compound; symmetry; case; method; theoretical band gap [eV]
CsK2AsO4; I-42m; (100) surface, 9.6 Å film; hybrid DFT (HSE06); 4.3
Ag-Cu-Zn compound AgCu5Zn4; P4/mmm; (110) face, d_slab = 4.2 Å; DFT (PBEsol); 0.0